DFT results

compound	symmetry	functional	electronic DOS in a window of about ±0.4 eV centered on the Fermi energy [states/eV per atom]
orthorhombic Pb4Zn4CoY2	Pmm2	PBE	0.502